amorphous LaAlO$_{3}$ network, one Ar atom
functional: r2SCAN+rVV10
remark: not checked against measurements; a learned potential made the glass; in some cells one of the path's saddles is unconfirmed, so the barrier may be too low, or counted from a lower form of the glass, or a structure isn't fully relaxed
median diffusion activation energy E$_{D}$ (5 cells, maximum along the most favourable pathway through the glass, measured from the most stable site): 2.58 eV
E$_{top}$ − E$_{site}$ for diffusion, ZPE included (highest point of the easiest path through the glass above the lowest-energy site, 5-cell median): 2.58 eV